Calculated properties

Compound, Symmetry, Theory, Computed min. direct gap [eV], Computed SOC-corrected band gap [eV], Theoretical density [g/cm^3], Energy relative to the most stable decomposition products [meV atom⁻¹]
Zn4AsPI2, "I-4, No. 82", HSEsol, 2.46, 2.27, 4.98, 1